| formula | space group | case | functional | remark | substitution energy [eV] |
|---|---|---|---|---|---|
| delafossite ScCuO₂ | R-3m | lanthanum substituting for scandium, substitution level 1/13 | r2SCAN | doubtful | 1.42 |
| tetragonal strontium titanate | - | hydrogen substituting for oxygen (6-fold site), substitution level 1/24 | HSE06 | doubtful: it includes the strain energy of another functional's geometry | 4.47 |
| KTaO3 | Pm-3m | Cl substituting for O, 1 in 24 | vdW-DF2 | doubtful: it includes the strain energy of another functional's geometry | 3.95 |
| Fr₂ThAt₆ | Fm-3m | chlorine substituting for astatine, substitution level 1/24 | r2SCAN | - | -1.08 |
| α-triphosphorus pentanitride | C2/c | arsenic substituting for nitrogen (site 2 of 3), substitution level 1/20 | r2SCAN | - | 3.53 |
| Rb2CaZnF6 | Fm-3m | S substituting for F, 1 in 24 | r2SCAN+D3(BJ) | doubtful: it includes the strain energy of another functional's geometry | 6.22 |
| xifengite (Fe₅Si₃) | - | gold substituting for silicon, substitution level 1/12 | MS-PBEl | doubtful: it includes the strain energy of another functional's geometry | 2.25 |
| InGa₅Sb₆ | R3 | selenium substituting for antimony (site 4 of 4), substitution level 1/24 | PET-MAD-S 1.6 (machine-learned potential) | - | -0.11 |
| RbLaTl₂Br₆ | R3 | strontium substituting for rubidium, substitution level 1/4 | PBEsol | - | 0.69 |
| BaAgTeF | P4/nmm | Li substituting for Ag, 1 in 8 | PBEsol | - | -1.52 |
| ZnTe | F-43m | Ru substituting for Zn, 1 in 16 | r2SCAN+rVV10 | doubtful: it includes the strain energy of another functional's geometry | 3.00 |
| orthorhombic lanthanum tantalate | - | antimony substituting for tantalum, substitution level 1/4 | r2SCAN | - | 5.60 |
| In₂Ti₂O₇ | C2/m | hydrogen substituting for oxygen (2-fold site), substitution level 1/21 | PBEsol | - | 5.11 |
| B2 NiMn | - | tantalum substituting for nickel, substitution level 1/16 | r2SCAN | - | 1.12 |
| Ba₂Au₅As₃ | C222 | lead substituting for gold (site 4 of 4), substitution level 1/15 | HSE06 | doubtful: it includes the strain energy of another functional's geometry | 0.43 |
| Pd₂BiO₄ | P-1 | lead substituting for palladium (site 3 of 4), substitution level 1/8 | PET-MAD-S 1.6 (machine-learned potential) | - | -0.43 |